Task: estimate the HSE06 result for Al2WO6 (space group P-31m).
Answer: calculated band gap 3.8 eV